Q: What does HSE06 give for interstitial H near the interface of Hf0.5Zr0.5O2/SiO2 on Si(001) (2.3 Å into the amorphous Hf0.5Zr0.5O2 from interface 2, the first interface of SiO2 with Hf0.5Zr0.5O2, bonded to 1 O at charge +1, bonded to 2 Hf at charge -1) (remark: one site in one model; the H stays a proton, with its electrons on the stack's own atoms; this method missed its lab check)?
A: The isotropic part of the 91Zr hyperfine tensor at the atom with the largest spin, charge state 0 is -97.5 MHz.